formula; symmetry; case; method; remark; result
monoclinic hafnium dioxide; -; niobium–silicon defect pair (Nb_Hf–Si_Hf), charge -1, spin 1, about C1 symmetry, nucleus: Hf with 7 O at 2.05 to 2.27 Å, 3.46 Å from the atom with the most spin; r²SCAN on HSE06 geometries; "hardly checked against measurements for such a metal; the isotropic part lacks core polarization"; "Hf-177 isotropic HFCC 4.75 MHz; dipolar ¹⁷⁷Hf hyperfine coupling constant T (A∥ = a_iso + 2T) -0.13 MHz"
NO on Rh(111) with 9.9 preadsorbed CO per nm²; -; 1.01 nm² of surface per periodic cell; optB88-vdW//rev-vdW-DF2; the same calculation in rev-vdW-DF2 missed its lab check on clean surfaces; "adsorption energy E_ads (negative = bound) -2.09 eV; adsorption energy difference from the bare surface (positive if weaker) 0.52 eV"
molybdenum hemicarbide; No. 60; chromium substituting for molybdenum (Cr_Mo), chemical-potential range limited by precipitation of the pure elements or by vacancies forming spontaneously, without other compounds as competing phases; RPBE on r²SCAN geometries; not checked against measurements; "dissolution energy of Cr from bulk Cr (Mo-rich) 0.33 eV; dissolution energy of Cr from bulk Cr (C-rich) 0.06 eV"
clean Si(001)-(2×1) surface; -; "reaction B(CH3)3(g) → B(CH3)2* + CH3* (dissociative adsorption; the two halves go to the two atoms of one dimer) at whichever two nearby dimer atoms give the lowest path (bare Si and bare Si), calculated in a cell of 2.36 square nanometers"; r²SCAN+rVV10; -; "new B-Si bond length in the product 2.03 Å; new C-Si bond length in the product 1.89 Å"
zinc blende indium(III) phosphide; -; phosphorus–phosphorus defect pair (P_In–P_In), charge +2, Cs symmetry, local vibrational mode: the 3rd highest of 12 found about its light atoms; r2SCAN; "the defect has a further local mode, which wasn't calculated; further local modes may be missing; may depend on the cell's size and k-points"; "squared mass-weighted eigenvector weight on the defect's P having the shorter P-P nearest-neighbor distance 0.51; fraction of the mode's kinetic energy on one P atom 2.23 Å from the defect P atom 0.10; mode KE fraction on P at 2.28 Å from the defect P (maximum over 2 such atoms) 0.10; mode localisation by kinetic energy fraction on the more weakly participating of 2 P neighbours 2.28 Å from the defect's P 0.10; fraction of the mode's kinetic energy on one P atom 2.25 Å from the defect P atom 0.06; fraction of the mode's kinetic energy on the defect P whose nearest-P distance is the longer 0.04"
bare (110)-oriented copper surface; -; ordered monolayer of the amine C10H6F17N (R-NH2 → RNH2*, R = 1H,1H,2H,2H-perfluorodecyl), grafting density 3.72 molecules/nm², 2 per simulation cell; rev-vdW-DF2; -; "n(gauche) for the tail bonds 1 per cell; mean count of surface attachment bonds 1 per molecule; mean bond length between adsorbate N and surface Cu 2.10 Å"
amorphous In-Ga-Zn oxide (In:Ga:Zn = 3:1:1); -; "In atom (with a share of the trapped electrons; neighbours O at 2.01, 2.15, 2.17 and 2.36 Å; nearest metal Ga at 2.63 Å; 1.63 Å from the defect) at an O vacancy with one H 4.0 Å away (charge -1; as H on metal; the missing O was bonded to 2 In and 2 Zn; the metals nearest to the vacant site are Ga at 1.6 Å, In at 1.6 Å, Zn at 2.1 Å, Ga at 3.2 Å and Zn at 3.4 Å)"; HSE06 on r²SCAN geometries; "such values missed their lab check, which had only other elements; a learned potential made the glass; it may ionize in a larger cell; metals trap two of the electrons, and in HSE06 such forms are almost never as stable as charge +1"; "¹¹⁵In quadrupolar coupling constant C_Q 216 MHz; EFG asymmetry parameter η 0.57"
clean (0001)-oriented surface of La2O3 in the hexagonal phase; -; reaction La* + 3 HCl(g) + pyridine(g) → La vacancy holding 3 H + LaCl3(py)(g) (py = pyridine) at a top La atom (originally bonded to 6 O), simulation cell with a 1.20 nm² cross-section parallel to the surface; RPBE//r²SCAN+rVV10; not checked against measurements; net reaction energy per atom removed -2.72 eV
rutile germanium oxide; No. 136; technetium substituting for germanium (Tc_Ge), charge 0, spin 3/2, about D2h symmetry, nucleus: O with 2 Ge at 1.86 to 1.89 Å and 1 Tc at 1.97 Å, 1.97 Å from the atom with the most spin, mean of 4 alike; HSE06; -; "a_iso(¹⁷O) 0.04 MHz; ¹⁷O anisotropic hfi parameter (A∥ − a)/2 -3.56 MHz; ¹⁷O nuclear quadrupole coupling e²Qq/h 6.78 MHz; EFG asymmetry parameter η 0.48; atomic spin population (Voronoi partitioning) 0.091 electrons; integrated p spin density inside the atomic PAW sphere 0.043 electrons"
aqueous cleavage of the Si-O bond of Si(OH)2F-OH by F⁻ with NH4⁺; -; extra explicit H2O: 3, etchant: 1 mol/L, preassociated, mechanism: associative; r²SCAN-D4/SMD//B3LYP-D4; "this method missed its lab check; a structure keeps a stray imaginary mode"; ΔG of the second intermediate vs. separated reactants (adduct, 25 °C) 37.6 kJ mol⁻¹
interstitial Rh in amorphous Ge2As3Se5; -; for q = 0, averaged over cells with only the lowest-energy site of each counted; r2SCAN; "this method missed its lab check; a learned potential made the glass; charge or spin leaves the guest in some cells; the guest binds to a flaw of the glass in some cells"; nearest-neighbor distance of Rh 2.42 Å
reaction Mo(C6H6)2(g) + NH3(g) → MoN(s) + 6 C2H2(g) + 3/2 H2(g); -; -; r²SCAN+rVV10//rev-vdW-DF2; this method missed its lab check, putting depositions too far uphill; "electronic energy change of the reaction, ΔE 13.28 eV; Gibbs free energy change at 200 °C for gaseous reactants and products each at 1 bar 8.06 eV; Gibbs free energy change at 300 °C for gaseous reactants and products each at 1 bar 7.14 eV; Gibbs free energy change at 400 °C for gaseous reactants and products each at 1 bar 6.21 eV"
amorphous Ga2O3; -; "O vacancy holding one H (charge 0; as H on metal; the missing O was bonded to 3 Ga; nearest metals Ga at 1.6 Å, Ga at 1.8 Å, Ga at 2.3 Å, Ga at 3.3 Å and Ga at 3.7 Å)"; HSE06 on r²SCAN geometries; "not checked against measurements; a learned potential made the glass; this form is never the stable one in HSE06"; "square root of the second central moment of the full EPR spectrum due to In, Ga and H hyperfine interactions 119.4 mT; residual In, Ga and H hyperfine-induced ESR width without the dominant nucleus (SD of the full spectrum about its centre) 7.2 mT; spin-density participation ratio normalised to a cell of about 180 atoms 0.024"
a-Ta2O5; -; reaction Ta-O + H2S → Ta-SH + H-O of one molecule with one Ta-O bond, single 2.01 Å bond chosen for a low TS, attacked Ta in TaO_5 coordination, leaving O in OTa_3 coordination with angles of 100° and 141° to the bond, before the molecule comes; r²SCAN+rVV10; a learned potential made the glass; "net Bader charge of the tantalum atom under attack 2.91 e; QTAIM charge of the leaving O atom -1.26 e"
complex of one oxygen vacancy and 2 hydrogen atoms near the interface of Si4O5N2 on Si(001); -; 1.5 Å from interface 1 on the amorphous Si4O5N2 side; r2SCAN; "one site in one model; not checked against measurements"; passivation reaction energy ΔE_r (products minus reactants, H2 molecules as the atom reservoir, E_F at mid-gap of Si) -0.16 eV
wurtzite gallium(III) nitride; -; oxygen–vacancy defect pair (O_N–v_Ga), M_tot = 2 μ_B at q = 0, M_tot = 1 μ_B at q = -1; HSE06; "the spin is unsure; the carrier moves to other atoms on the way, and a lower barrier may exist; the carrier changes its orbital on the way; such barriers missed their lab check, and real ones can be far lower"; non-radiative hole-capture barrier by Marcus theory, starting from charge state -1 0.38 eV
indium gallium zinc oxide; No. 10; cobalt substituting for gallium (Co_Ga), Ga and Zn ordered in rows, charge -1, spin 3/2, about Cs symmetry, nucleus: O with 1 Ga at 1.85 Å, 2 Zn at 1.95 to 2.19 Å and 1 Co at 2.02 Å, 2.02 Å from the atom with the most spin, mean of 2 alike; HSE06; -; "a_iso(¹⁷O) -13.0 MHz; ¹⁷O anisotropic hfi parameter (A∥ − a)/2 -2.15 MHz; ¹⁷O nuclear quadrupole coupling e²Qq/h 3.73 MHz; EFG asymmetry parameter η 0.81; atomic spin population (Voronoi partitioning) 0.045 electrons; s contribution to the site's PAW-sphere spin magnetisation 0.004 electrons"
Si adatom on the Si termination of C11b-MoSi2(112); -; most stable rearrangement of the surface atoms found with 1×1 periodicity; r2SCAN; "this method missed its lab check on pure metals' adatoms; a lower path may exist; may depend on the cell's size; this form of the face wouldn't be stable in equilibrium"; E_m∥, migration barrier in the [11-1] direction 0.79 eV
(101) surface of α-cristobalite SiO2 with 4.9 Q³ silanols/nm²; -; band of the O-H stretch of weakly hydrogen-bonded OH bonded to Si (2 modes per cell) at the reacting site before the step O-HfCl3* + HCOOH → O-HfCl2(O2CH)* + HCl (earlier: HfCl4 binds at O-H and loses Cl as HCl), cell covering 1.6 square nanometres; rev-vdW-DF2; not checked against measurements; out-of-plane IR intensity per cell 77 km/mol
amorphous In-Zn mixed oxide with a molar In-to-Zn ratio of 1:2; -; "O atom (bonded to 2 In and 2 Zn; 2.66 Å from the defect) at interstitial H (charge -1; as H on metal; nearest metals Zn at 1.8 Å, In at 2.0 Å, In at 2.1 Å, Zn at 2.9 Å and Zn at 2.9 Å)"; r2SCAN; "such values missed their lab check; a learned potential made the glass; usually not the lowest form at this charge; includes a lasting rearrangement of the glass"; "C_Q(¹⁷O) 2.54 MHz; EFG asymmetry parameter η 0.85"
cobalt metal; No. 194; ledge along [0001] on the (10-10)-oriented surface, average over 9-fold coordinated Co atoms (cutoff 2.92 Å) on the unreconstructed (3-1-20) vicinal surface, monolayer-high steps, 6.1 Å wide terraces with closely spaced top two planes, edge termination second lowest in PBEsol energy, with 5-fold coordinated Co as its least coordinated atom; PBEsol; -; "atomic shift from the bulk-truncated position perpendicular to the vicinal plane (positive toward the vacuum) 0.00 Å; mean bond-length relaxation (d − d_bulk)/d_bulk -0.9 %; centroid of the occupied d-projected DOS with respect to E_F -2.08 eV; atomic magnetic moment 1.69 μB"
HfZrO4; Pc; Ti on Hf's site next to Y on Hf's site, polar orthorhombic phase, Hf and Zr in alternate (001) planes, charge 0, spin 1/2, about C1 symmetry, nucleus: Zr with 7 O at 2.03 to 2.25 Å, 3.18 Å from the atom with the most spin; HSE06; "hardly checked against measurements for such a metal; a lower, rearranged state exists; the isotropic part is numerically unsure by about 3 MHz; the isotropic part lacks core polarization"; ⁹¹Zr isotropic hyperfine coupling constant 3.10 MHz
non-crystalline In–Ga–Zn oxide with [In]:[Ga]:[Zn] = 3:2:1; -; "O atom (bonded to 3 In and 1 Zn; 2.58 Å from the defect) at an O vacancy (charge 0; the missing O was bonded to 1 In, 1 Ga and 2 Zn; nearest metals Ga at 1.7 Å, Zn at 2.0 Å, In at 2.4 Å, Zn at 2.5 Å and Ga at 3.2 Å)"; r2SCAN; "such values missed their lab check; a learned potential made the glass"; "C_Q(¹⁷O) -2.75 MHz; EFG asymmetry parameter η 0.32"
MoCp2Cl2 adsorbed on Mo(110) precovered with 5.7 CH3 per nm²; -; 1.75 nm² of surface per periodic cell; rev-vdW-DF2; "this method missed its lab check on clean surfaces; an adsorbed state may be short-lived; it may split as it lands"; adsorption energy difference from the bare surface (positive if weaker) 2.19 eV
gaseous CrO2; -; name: chromium dioxide; G0W0@ωB97X-D3(BJ)//ωB97X-D3(BJ); not checked against measurements; "ionisation energy of occupied level 1, counted from the highest, degenerate levels grouped 10.2 eV; ionisation energy of occupied level 2, counted from the highest, degenerate levels grouped 10.9 eV; ionisation energy of occupied level 3, counted from the highest, degenerate levels grouped 11.2 eV; ionisation energy of occupied level 4, counted from the highest, degenerate levels grouped 11.8 eV; ionisation energy of occupied level 5, counted from the highest, degenerate levels grouped 12.3 eV; ionisation energy of occupied level 6, counted from the highest, degenerate levels grouped 13.0 eV"
Ru(CH2CHCHCH2)(PhEt) adsorbed on Ru(10-15) precovered with 11.8 H per nm²; -; 1.69 nm² cell, PhEt: ethylbenzene; rev-vdW-DF2; "this method missed its lab check on clean surfaces; an adsorbate's ring lies on the surface, and has nearly left its metal"; "adsorption energy E_ads (negative = bound) -3.06 eV; adsorption energy difference from the bare surface (positive if weaker) 1.45 eV"
amorphous In-Zn oxide (In:Zn = 1:3); -; "O atom (bonded to 4 Zn; 3.52 Å from the defect) at an O vacancy (charge +2; the missing O was bonded to 1 In and 3 Zn; nearest metals Zn at 2.2 Å, Zn at 2.2 Å, In at 2.6 Å, Zn at 2.6 Å and Zn at 3.5 Å)"; r2SCAN; "not checked against measurements; a learned potential made the glass; without the cell's charged background, about 0.2 eV higher per unit of positive charge; with the core hole its sign may differ"; "O 1s BE shift (initial state only) vs. mean O BE of the defect-free film 0.11 eV; initial-state contribution to the O 1s binding energy shift, referenced to the same atom with no defect present 0.21 eV"
triniobium aluminide; No. 223; unsupported Ø 0.45 nm nanowire with [111] axial orientation, made, 8 atoms per unit cell, composition Al2Nb6; r2SCAN; "partly reconstructed from the ideal cut; magnetic here, unlike the bulk, perhaps spuriously; functionals differ widely on its moments; another spin state competes; another spin state is nearly tied, and may conduct very differently"; Fermi-level density of states D(E_F) after broadening (E_F lying in the energy gap) 0.0340 states/(eV atom)
gas-phase oxygen transfer Rh(hfac)(CO)2 + N2O → RhO(hfac)(CO)2 + N2; -; hfac: hexafluoroacetylacetonate; ωB97X-D3(BJ); a species has a lower, rearranged form; "Rh–O internuclear separation for the new bond in the first-listed product 1.77 Å; Mayer bond order (MBO) of the newly formed Rh–O bond in the first product 1.47; q_Rh (Hirshfeld, product 1) 0.41 e"
Rh2Si; No. 62; (100) surface plane, Co2Si-type structure, axes b < a < c, 16.4 Å slab, relaxed in the 1×1 cell, cut between atomic planes 0.72 Å apart, with Rh outermost on both sides, on one of the slab's two faces, for the Rh atom 0.13 Å below the outermost atom; r2SCAN; -; "atomic displacement along the outward surface normal from the bulk-truncated position -0.12 Å; lateral atomic relaxation from the bulk-truncated position 0.13 Å; partial charge from Bader analysis -0.45 e; shortest Rh-Si interatomic distance 2.389 Å"
interstitial hydrogen near the GeO2/Ge(110) heterointerface; -; depth of 0.9 Å in amorphous GeO2 from interface 2, 1 O neighbor(s) in charge state +1, 1 O neighbor(s) in charge state -1; HSE06; "one site in one model; one charge is only metastable; the H stays a proton, with its electrons on the stack's own atoms; this method missed its lab check"; "defect level (+1/0) above E_V of germanium 0.79 eV; (+1/0) charge transition level below the CBM of Ge -0.12 eV; (+1/0) charge transition level above the a-GeO2 VBM 4.18 eV; E_c − E(+1/0), amorphous GeO2 1.01 eV"
ceria (CeO2); Fm-3m; Li on Ce's site; HSE06; -; "nearest-neighbor Li-O distance (charge state +3) 1.94 Å; distance of the Li atom from the lattice site, charge +3 0.82 Å; nearest-neighbor Li-O distance (charge state +1) 1.98 Å; distance of the Li atom from the lattice site, charge +1 0.80 Å; nearest-neighbor Li-O distance (charge state 0) 1.99 Å; distance of the Li atom from the lattice site, charge 0 0.58 Å"